monoclinic ordered CuGaTe0.5S1.5 [C2]
functional: HSE06 + spin-orbit coupling
Seebeck coefficient S of the undoped material in its most conductive direction at 900 K: -625 μV/K
thermoelectric power of the undoped crystal along its second-best conducting axis at 900 K: -618 μV/K
intrinsic thermopower along the third most conductive direction at 900 K: -611 μV/K

antiperovskite TlSc3C
functional: r²SCAN + spin-orbit coupling
remark: The undoped crystal's own electrons and holes change the coefficient by 10 μV/K or more up to 10²⁰ per cm³ at 300 K, up to 10²⁰ at 600 K and up to 10²¹ at 900 K, and the second set's often at heavier doping and lower temperature too. Those values, of which some even have their sign reversed, hang on the overlap, and on giving electrons and holes the same relaxation time. r2SCAN can close a real gap. HSE06 gives these bands no gap
S_undoped(300 K): -33 μV/K
S_undoped(600 K): -1 μV/K
S_undoped(900 K): 7 μV/K

SrTeSe2 [Pm]
functional: r²SCAN + spin-orbit coupling
remark: The undoped crystal's own electrons and holes change the coefficient by 10 μV/K or more up to 10¹⁸ per cm³ at 600 K and up to 10¹⁹ at 900 K, and the second set's often at heavier doping and lower temperature too. Those values, of which some even have their sign reversed, hang on the gap, and on giving electrons and holes the same relaxation time. r2SCAN usually makes a gap too narrow. HSE06 gives these bands a gap of 0.78 eV
Seebeck coefficient S of the undoped material in its most conductive direction at 300 K: -276 μV/K
Seebeck coefficient S of the undoped material in its most conductive direction at 600 K: -194 μV/K
Seebeck coefficient S of the undoped material in its most conductive direction at 900 K: -180 μV/K
thermoelectric power of the undoped crystal along its second-best conducting axis at 300 K: -178 μV/K
thermoelectric power of the undoped crystal along its second-best conducting axis at 600 K: -134 μV/K
thermoelectric power of the undoped crystal along its second-best conducting axis at 900 K: -156 μV/K

Ca3SbAs [Pmmn]
functional: r²SCAN + spin-orbit coupling
remark: The undoped crystal's own electrons and holes change the coefficient by 10 μV/K or more up to 10¹⁸ per cm³ at 900 K, and the second set's often at heavier doping and lower temperature too. Those values hang on the gap, and on giving electrons and holes the same relaxation time. r2SCAN usually makes a gap too narrow. HSE06 gives these bands a gap of 1.19 eV
intrinsic S_aa(600 K): -598 μV/K
intrinsic S_aa(900 K): -372 μV/K
Seebeck coefficient S_b of the undoped material at 600 K: 691 μV/K
Seebeck coefficient S_b of the undoped material at 900 K: 492 μV/K
Seebeck tensor component S_cc at 600 K without doping: -813 μV/K
Seebeck tensor component S_cc at 900 K without doping: -683 μV/K

rhombohedral ordered In0.5Ga0.5O [R-3m]
functional: r²SCAN + spin-orbit coupling
remark: The undoped crystal's own electrons and holes change the coefficient by 10 μV/K or more up to 10¹⁹ per cm³ at 300 K, up to 10²⁰ at 600 K and up to 10²⁰ at 900 K, and the second set's often at heavier doping and lower temperature too. Those values hang on the overlap, and on giving electrons and holes the same relaxation time. r2SCAN can close a real gap. HSE06 gives these bands a gap of 0.05 eV
S_undoped(300 K): 43 μV/K
S_undoped(600 K): 45 μV/K
S_undoped(900 K): 34 μV/K

tetragonal BiLaO4 [I41/a]
functional: r²SCAN + spin-orbit coupling
intrinsic S_aa(900 K): -838 μV/K
Seebeck tensor component S_cc at 900 K without doping: -739 μV/K

tetragonal Sn2CdBeAs4 [I-4]
functional: HSE06 + spin-orbit coupling
S_undoped(600 K): -396 μV/K
S_undoped(900 K): -234 μV/K

rhombohedral BiBaO3
functional: r²SCAN + spin-orbit coupling
remark: The undoped crystal's own electrons and holes change the coefficient by 10 μV/K or more up to 10¹⁸ per cm³ at 300 K, up to 10²⁰ at 600 K and up to 10²⁰ at 900 K, and the second set's often at heavier doping and lower temperature too. Those values, of which some even have their sign reversed, hang on the gap, and on giving electrons and holes the same relaxation time. r2SCAN usually makes a gap too narrow. HSE06 gives these bands a gap of 0.67 eV
S_undoped(300 K): -165 μV/K
S_undoped(600 K): -85 μV/K
S_undoped(900 K): -65 μV/K